{"formula": "BaTi(AsO4)2", "sg": "C2/m", "xc": "r²SCAN", "frequency ω of the strongest infrared-active mode [cm^-1]": 735, "absolute infrared intensity of the most intense band [km/mol]": 2383, "total IR intensity [km/mol]": 12194, "highest polar LO phonon frequency [cm^-1]": 962}
{"formula": "CoTi2O2(PO4)2", "sg": "No. 14", "xc": "r²SCAN+U and HSE06", "frequency ω of the strongest infrared-active mode [cm^-1]": 654, "absolute infrared intensity of the most intense band [km/mol]": 3652, "total IR intensity [km/mol]": 20228, "highest polar LO phonon frequency [cm^-1]": 1227}
{"formula": "Ga2AlCrO6", "sg": "R3", "xc": "r²SCAN+U and HSE06", "frequency ω of the strongest infrared-active mode [cm^-1]": 526, "absolute infrared intensity of the most intense band [km/mol]": 2540, "total IR intensity [km/mol]": 7870, "highest polar LO phonon frequency [cm^-1]": 776}
{"formula": "Li2B2Se5", "sg": "No. 15", "xc": "r²SCAN", "frequency ω of the strongest infrared-active mode [cm^-1]": 624, "absolute infrared intensity of the most intense band [km/mol]": 429, "total IR intensity [km/mol]": 3016, "highest polar LO phonon frequency [cm^-1]": 642}
{"formula": "CdInSbTe", "sg": "R3m", "xc": "r²SCAN+rVV10 and r²SCAN", "frequency ω of the strongest infrared-active mode [cm^-1]": 182, "absolute infrared intensity of the most intense band [km/mol]": 181, "total IR intensity [km/mol]": 524, "highest polar LO phonon frequency [cm^-1]": 191}
{"formula": "ZnMnO(AsO4)", "sg": "No. 62", "xc": "r²SCAN+U and HSE06", "frequency ω of the strongest infrared-active mode [cm^-1]": 518, "absolute infrared intensity of the most intense band [km/mol]": 830, "total IR intensity [km/mol]": 5146, "highest polar LO phonon frequency [cm^-1]": 946}
{"formula": "Ba5Au2O8", "sg": "No. 139", "xc": "r²SCAN", "frequency ω of the strongest infrared-active mode [cm^-1]": 481, "absolute infrared intensity of the most intense band [km/mol]": 3786, "total IR intensity [km/mol]": 8277, "highest polar LO phonon frequency [cm^-1]": 571}
{"formula": "Na2ZnB6O11", "sg": "No. 15", "xc": "r²SCAN", "frequency ω of the strongest infrared-active mode [cm^-1]": 1002, "absolute infrared intensity of the most intense band [km/mol]": 1675, "total IR intensity [km/mol]": 15418, "highest polar LO phonon frequency [cm^-1]": 1545}